DFT results

DFT-PBEsol predicts that Bi2InGaO6 (P-6m2) (at 6 GPa) has a lattice parameter a of 3.627 Å, a lattice constant c of 12.13 Å, a density of 8.390 g/cm3, an average distance from each atom to its closest neighbor of 2.067 Å, a distance from oxygen to the closest atom in its first coordination shell of 1.839 Å and a maximum first-shell O–neighbour separation r_max of 2.356 Å.

Measurements on CdSe (P63mc) find a band gap of 1.74 eV (300 K). GW (G₀W₀@PBE) predicts that wurtzite CdSe (P6_3mc) has a calculated energy gap of 1.22 eV.